Calculated properties

PET-OMAD-S (machine-learned potential) run on Sr2ZnAsBi [Cmc2_1], neutral Sr-site vacancy (V_Sr) (10-fold site), 30-atom supercell, elemental reference states finished: formation energy = 3.43 eV